DFT results

## Au4Pb [I4/mmm]
RPA@r2SCAN results
ΔE_f: 0.30 eV/atom